DFT results

With r2SCAN+rVV10, we obtain for HfS₃ (hafnium sulfide) (No. 63) a closest S–S contact distance of 2.08 Å and a Hf–S nearest-neighbor distance of 2.58 Å.

Calculations on RbTl2SF (P21/m) with r2SCAN+rVV10 yield a Tl–F nearest-neighbor distance of 2.54 Å, a Rb–F nearest-neighbor distance of 2.71 Å and a Tl–S nearest-neighbor distance of 2.89 Å.

With r2SCAN+rVV10, we obtain for the Ba-Eu-Mg-Bi compound BaEuMgBi₂ (No. 36) a Mg–Bi nearest-neighbor distance of 2.92 Å, a Eu–Bi nearest-neighbor distance of 3.30 Å and a Ba–Bi nearest-neighbor distance of 3.56 Å.

With r²SCAN, we obtain for Pd2PtGa (P4/mmm) a closest Pd–Pd contact distance of 2.74 Å and a Pt–Ga nearest-neighbor distance of 2.74 Å.